First-principles data

Ba2MgH6 in Fm-3m by RPA@r2SCAN => ΔHf -0.54 eV per atom
ZnAt2 in P-3m1, No. 164 by LDA => ΔHf -0.44 eV per atom
Ga3AlO6 in R-3 by WC (remark: doubtful: it includes the strain energy of another functional's geometry) => ΔHf -2.16 eV per atom
strontium peroxide in Cmcm, No. 63 by PBEsol+D3 (remark: doubtful: it relaxed to a cell whose proportions differ from the given one's by over 8%) => ΔHf -2.14 eV per atom; vs observed: SrO2 (tetragonal, I4/mmm): formation enthalpy -633.5 kJ/mol, or -2.189 eV/atom (298 K)
FeCoNi2 in P4/mmm, No. 123 by OFR2 => ΔHf -0.07 eV per atom
GaAl6As5Sb2 in R3m, No. 160 by PET-MAD-S 1.6 (machine-learned potential) => ΔHf -0.46 eV per atom
ZrTiRuN3 in P312 by HSE06 => ΔHf -1.02 eV per atom
Pb3CdTe2S2 in Pmmm, No. 47 by HSE06 => ΔHf -0.38 eV per atom